* hexagonal BN (0001) on an orthorhombic In4Te3 (010) substrate: r²SCAN+rVV10 with HSE06 band edges VBM of BN relative to In4Te3 -2.70 eV, CBM of BN relative to In4Te3 2.35 eV